DFT results

Q: What does DFT-HSE06 give for Zr2TiMg3 (space group P4/mmm)?
A: The calculated band-gap energy is 0.00 eV.

Task: estimate the rev-vdW-DF2 result for Sr10N4SeS3 (space group P1) (-3% biaxial strain in the (010) plane).
Answer: calculated band-gap energy 0.78 eV

Task: estimate the rSCAN result for tetragonal Fe2CoMn (space group P4/mmm) (+0.75% uniaxial strain along [001]).
Answer: calculated band-gap energy 0.00 eV

Task: estimate the DFT-r2SCAN result for rhombohedral ordered PbSnSe0.25Te1.75 (space group R3m) (at 3 GPa).
Answer: calculated band-gap energy 0.32 eV